Computed values

Sr3SbP (space group Pnma) by r2SCAN+rVV10 => electron mass (along a) 0.23 m_e, electron mass (along c) 0.25 m_e, electron mass (along b) 0.38 m_e
PdPtAgZn (space group P4mm) by r2SCAN meta-GGA => interband ε2 (0.5 eV) 16, interband ε2 (0.75 eV) 12, interband ε2 (1 eV) 13, interband ε2 (1.25 eV) 12, interband ε2 (1.5 eV) 15, interband ε2 (2 eV) 15
Na2LiP (space group P63/mmc) by r2SCAN + SOC => valence spin splitting 0.00 meV, valence spin splitting coefficient α 0.00 eV Å, conduction spin splitting 0.00 meV, conduction spin splitting coefficient α 0.00 eV Å
Hf2Co3Ga (space group P63/mmc) by r2SCAN + SOC => magnetic anisotropy constant -2.31 MJ/m³, magnetic anisotropy energy -0.41 meV per magnetic atom